DFT results

PET-MAD-S 1.6 (machine-learned potential) gives defect chalcopyrite cadmium thioaluminate (I-4, #82) (under biaxial strain of +1.2% in the (110) plane) a strain energy of 1.885 meV per atom and an average in-plane normal stress (+ tensile, − compressive) of 1.066 GPa.